compound & system & theory & remark & adsorption-induced vacuum level shift [eV] \\
\hline
Si$_{2}$H$_{6}$ on OH-terminated hexagonal La$_{2}$O$_{3}$(0001) with 10.0 OH per square nanometre & intact molecule, surface coverage 0.83 nm^-2 & r2SCAN+rVV10 & one of several forms of this termination; the surface is metastable, as it has a lower form & 0.21 \\
adsorption system of Si$_{2}$H$_{6}$ on hydroxylated HfO$_{2}$($\bar{1}$11) (monoclinic phase), 2.3 terminal and 2.3 bridging OH nm^-2 & intact molecule, surface coverage 0.76 nm^-2 & r2SCAN+rVV10 & - & 0.26 \\
AlMe3 adsorbed on Si(111), with one OH on each top Si atom & intact molecule, surface coverage 0.87 nm^-2 & r2SCAN+rVV10 & an idealized termination & 0.74 \\
adsorbed Si$_{3}$H$_{8}$ on alpha-cristobalite SiO$_{2}$(101), 4.9 single SiOH/nm² & intact molecule, surface coverage 0.61 nm^-2 & r2SCAN+rVV10 & - & 0.02 \\